Simulation summary

compound; symmetry; case; theory; remark; result
alpha-MoSi2; I4/mmm; N on Si's site; r²SCAN; not checked against measurements; "relaxation volume -2.0 Å³; dE_f/dε for biaxial strain in the (001) plane, tension positive 234 meV/%; dE_f/dε (uniaxial stress ∥ [100], tensile ε > 0) 89 meV/%"
two-atom system of uncharged N and Ga in free space; -; spin-polarized (unrestricted), lowest state found; scalar-relativistic r2SCAN; -; "net number of unpaired electrons at 0.9 Å 0.00; net number of unpaired electrons at 1 Å 0.00; net number of unpaired electrons at 1.1 Å 0.00; net number of unpaired electrons at 1.2 Å 0.00; net number of unpaired electrons at 1.3 Å 0.00; net number of unpaired electrons at 1.4 Å 0.00"
[RuF3(OH)(H2O)2]− in water; -; geometry: octahedral, multiplicity: 2; ωB97M-V/SMD//B3LYP-D4 with no outer waters; -; "E_HOMO -8.248 eV; LUMO energy (may be a diffuse state) 0.661 eV; continuum solvation free energy ΔG_solv -378.9 kJ/mol; dipole moment about the center of mass 2.72 D"
gas-phase dissociative electron attachment e⁻ + AlH2Me → AlH2⁻ + CH3; -; -; ωB97M-V//ωB97X-D3(BJ); not checked against measurements; thermochemical threshold at 0 K 2.48 eV
an isolated pair of neutral Zr and Te atoms; -; lowest electronic state found, relative to the separate atoms; scalar-relativistic Hartree-Fock; not checked against measurements; "pair potential V(r) at r = 1.4 Å 57.94 eV; pair potential V(r) at r = 1.5 Å 39.90 eV; pair potential V(r) at r = 1.6 Å 27.45 eV; pair potential V(r) at r = 1.8 Å 11.87 eV; pair potential V(r) at r = 2 Å 3.687 eV; pair potential V(r) at r = 2.2 Å -0.187 eV"
gaseous GeCl3(NMe2); -; name: trichloro(dimethylamino)germane; ωB97M-V//ωB97X-D3(BJ); -; positive-ion energy change on relaxing from the neutral's geometry -0.66 eV
two-atom system of uncharged V and Hg in free space; -; lowest-energy electronic state found; scalar-relativistic r2SCAN; -; "energy difference ΔE between the second-lowest and lowest electronic configurations found at a separation of 1.4 Å 0.81 eV; energy difference ΔE between the second-lowest and lowest electronic configurations found at a separation of 1.8 Å 0.73 eV; energy difference ΔE between the second-lowest and lowest electronic configurations found at a separation of 2 Å 0.26 eV; energy difference ΔE between the second-lowest and lowest electronic configurations found at a separation of 2.2 Å 0.03 eV; energy difference ΔE between the second-lowest and lowest electronic configurations found at a separation of 2.4 Å 0.05 eV; energy difference ΔE between the second-lowest and lowest electronic configurations found at a separation of 2.6 Å 0.07 eV"
free-standing (010) slab of antipolar orthorhombic (Pbca) HfO2 with 6 cation layers; -; Miller indices referred to a 10.0 × 5.2 × 5.0 Å cell, 5 H2O adsorbed per 50 Å² surface cell on each side; LDA on r2SCAN+rVV10 geometries; the same calculation in r2SCAN+rVV10 missed its lab check; "surface energy γ (mean of both faces, relative to the crystal and free H2O at 0 K) -0.72 J/m²; E_ads per H2O on the clean slab (negative if exothermic) -1.732 eV"
zinc blende BN; -; N(i), charge +1, spin 1, about D2d symmetry, nucleus: N with 4 B at 1.52 to 1.58 Å, 2.25 Å from the atom with the most spin, mean of 8 alike; r2SCAN on HSE06 geometries; the sign means little, as η is near 1; ¹⁴N quadrupole coupling constant e²qQ/h -0.51 MHz
HfO2:Ca (3.12 cat%) in the monoclinic P21/c phase with compensating V_O on 1.56% of sites; -; lattice-matched to the polar phase's (111) plane under +3% biaxial strain, own minimum-energy orientation, cation disorder from a single Hf31CaO63 SQS; r²SCAN; not checked against measurements; "shortest pseudocubic lattice parameter 4.983 angstrom; intermediate pseudocubic lattice parameter 5.158 angstrom; maximum pseudocubic lattice parameter 5.334 angstrom"
amorphous oxide with a metal composition of In:Ga:Zn = 5:1:6; -; "O atom (bonded to 2 In and 2 Zn; 2.74 Å from the defect) at interstitial H (charge -1; as a hydroxyl; nearest metals Zn at 2.3 Å, Zn at 2.4 Å, In at 2.7 Å, In at 2.7 Å and In at 3.1 Å)"; LAK on r2SCAN geometries; "such values missed their lab check; a learned potential made the glass; metals trap two of the electrons, and in HSE06 such forms are almost never as stable as charge +1; includes a lasting rearrangement of the glass"; ¹⁷O quadrupole coupling constant (C_Q) -2.11 MHz
wurtzite AlN; P6_3mc; C(i), spin state with total moment 2 μB for defect charge 0 and 1 μB for defect charge -1, metastable form of the defect at charge 0; r²SCAN; "the spin is unsure; such energies were too low in their lab check"; "vertical transition energy for radiative electron capture, initial charge state 0 0.68 eV; vertical absorption energy for exciting an electron from the defect at charge -1 to the conduction band 2.85 eV; classical (Franck-Condon) emission energy for radiative hole capture at charge -1 2.06 eV; vertical optical ionization energy, hole to the valence band, initial charge state 0 4.23 eV"